Simulation summary

binary-encounter-Bethe (BEB) theory on G0W0 levels//ωB97X-D3(BJ) gives gaseous Mo(NtBu)Me2 (name: (tert-butylimido)dimethylmolybdenum) (remark: not checked against measurements) a total electron-impact ionization cross section at 50 eV of 26.0 Å², a total electron-impact ionization cross section at 70 eV of 27.1 Å², a total electron-impact ionization cross section at 100 eV of 26.1 Å², a total electron-impact ionization cross section at 200 eV of 20.5 Å², a total electron-impact ionization cross section at 500 eV of 11.9 Å² and a total electron-impact ionization cross section at 1000 eV of 7.18 Å². binary-encounter-Bethe (BEB) theory on G0W0 levels//ωB97X-D3(BJ) predicts that gaseous GeHEt2 (name: diethylhydridogermanium) (remark: not checked against measurements) has a total electron-impact ionization cross section at 50 eV of 16.2 Å², a total electron-impact ionization cross section at 70 eV of 16.7 Å², a total electron-impact ionization cross section at 100 eV of 15.9 Å², a total electron-impact ionization cross section at 200 eV of 12.1 Å², a total electron-impact ionization cross section at 500 eV of 6.91 Å² and a total electron-impact ionization cross section at 1000 eV of 4.14 Å². binary-encounter-Bethe (BEB) theory on Hartree-Fock orbitals with an ωB97M-V threshold gives gaseous W(C2Me2)(CO)5 (name: (2-butyne)pentacarbonyltungsten) (remark: not checked against measurements) a total electron-impact ionization cross section at 50 eV of 24.7 Å², a total electron-impact ionization cross section at 70 eV of 26.9 Å², a total electron-impact ionization cross section at 100 eV of 26.9 Å², a total electron-impact ionization cross section at 200 eV of 22.3 Å², a total electron-impact ionization cross section at 500 eV of 13.6 Å² and a total electron-impact ionization cross section at 1000 eV of 8.36 Å². binary-encounter-Bethe (BEB) theory on G0W0 levels//ωB97X-D3(BJ) predicts that gaseous InMe(Me-amd) (name: (N,N'-dimethylacetamidinato)(methyl)indium) (remark: not checked against measurements) has a total electron-impact ionization cross section at 50 eV of 23.0 Å², a total electron-impact ionization cross section at 70 eV of 24.2 Å², a total electron-impact ionization cross section at 100 eV of 23.6 Å², a total electron-impact ionization cross section at 200 eV of 18.8 Å², a total electron-impact ionization cross section at 500 eV of 11.2 Å² and a total electron-impact ionization cross section at 1000 eV of 6.82 Å².